At the WC level, ordered Cd₀.₄Hg₀.₄Zn₀.₂S in No. 119 shows an enthalpy of formation of -0.48 eV per atom.

At the r2SCAN+D3(BJ) level, YZrO2 in P4/mmm shows an enthalpy of formation of -2.78 eV per atom.